Simulation summary

| compound | symmetry | functional | formation enthalpy [eV per atom] |
|---|---|---|---|
| LaHfN2 | R-3m | r2SCAN meta-GGA | -1.8 |